{"compound": "Pb₃Bi", "space_group": "Pm-3m", "system": "mu star: 0.09", "method": "PBEsol, with the coupling to phonons", "Sommerfeld constant γ [mJ/(mol K²)]": 12.83}